Simulation summary

Q: What does LDA give for In$_2$GaAs$_3$ (P6$_3$mc) (remark: doubtful: it includes the strain energy of another functional's geometry)?
A: The total energy minus that of the P3m1 configuration in which 33% of pairs are unlike is -0.178 meV/atom.

Task: estimate the GGA-PBE result for YInGa$_2$O$_6$ (Cm) (+2.4% uniaxial strain along [100], other dimensions held).
Answer: computed energy gap 1.86 eV

Q: What does WC give for inverse perovskite Ti$_3$AlN (+1.5% biaxial strain in the (001) plane, other dimensions held)?
A: The energy difference ΔE with respect to the unstrained lattice is 6.512 meV/atom and the average in-plane stress (tensile positive) is 5.124 GPa.

Q: What does GGA-PBEsol give for GdAgOSe (I4$_1$md)?
A: The maximum local spin moment is 6.755 Bohr magnetons.

Q: What does r²SCAN give for NiAs-type molybdenum mononitride (P6$_3$/mmc)?
A: The average DOS within approximately ±0.2 eV of the Fermi level is 0.456 states/eV per atom and the avg. Fermi velocity v$_F$ is 7.128 10⁵ m/s.

Q: What does GGA-PBE give for Mn2AlP (P21)?
A: The average of the 7 shortest interatomic distances from the P site is 2.421 Å.

Q: What does optB88-vdW give for PtPd$_2$Ni$_3$Si$_3$ (Pm) (+1% biaxial strain in the (001) plane)?
A: The average DOS within approximately ±0.2 eV of the Fermi level is 0.252 states/eV per atom, the energy difference ΔE with respect to the unstrained lattice is 1.372 meV/atom and the average in-plane stress (tensile positive) is 1.607 GPa.

Q: What does MACE-MPA-0 (machine-learned potential) give for Ti2NbVO8 (Cmm2)?
A: The bulk elastic modulus is 165 GPa.